Computed values

At the DFT-PBEsol level, CuHf4Pd in P4/mmm, No. 123 shows a wavenumber of the lowest-lying optical phonon at the Brillouin zone centre (negative if imaginary) of 58.16 cm-1. According to PBEsol+DMFT, a freestanding sheet of Br4CrLi in P2/m, No. 10 (3 monolayers) has a largest paramagnetic-state d-shell local moment at long times of 3.164 Bohr magnetons and a maximum equal-time d-shell moment of 3.336 Bohr magnetons.